DFT results

With DFT-HSE06, we obtain for tetragonal Ni4Ag3 (I4/mmm, No. 139) (remark: doubtful: it includes the strain energy of another functional's geometry) a formation energy per atom of 0.12 eV/atom.
With r²SCAN+D3(BJ)-ATM+SOC, we obtain for hexagonal Zr6GaP2 (P-62m, No. 189) (under biaxial strain of +1.5% in the (0001) plane) a density of states within about 0.2 eV of the Fermi energy of 0.295 states/eV per atom, a strain energy Es of 6.627 meV/atom and an average in-plane stress (σxx + σyy)/2 (tensile > 0) of 3.695 GPa.
Experiment gives unstrained IrO2 (rutile, P42/mnm) a band gap of 0 eV (metallic, no gap). With mBEEF, we obtain for tetragonal IrO2 (P4_2/mnm, No. 136) (sheared by +3.38% between the [100] and [001] axes) a calculated bandgap of 0.00 eV.
Calculations on cubic CoNi3S4 (P-43m, No. 215) with PET-OMat-S (machine-learned potential) yield a longitudinal wave speed cL in a polycrystal of 3.855 km/s, a shear sound speed (polycrystalline) of 2.028 km/s and a Debye temperature (elastic) of 263.4 K.